First-principles data

DFT-PBE gives SnZnPt in F-43m an enthalpy of formation of -0.45 eV/atom.